Calculated properties

formula & theory & r_Nb–H (new bond in product 1) [angstrom] & Mayer bond order of the first product's new niobium–hydrogen bond & q_Nb (Hirshfeld, product 1) [e] & newly formed B–F bond distance in product 2 [angstrom] & Mayer bond order of the new B-F bond in the second product & Hirshfeld atomic charge of B in the second reaction product [e] \\
\hline
gas-phase ligand-exchange reaction NbHF$_{4}$ + BH$_{3}$ → NbH$_{2}$F$_{3}$ + BH$_{2}$F & ωB97X-D3(BJ) & 1.73 & 0.98 & 0.95 & 1.32 & 1.21 & 0.26 \\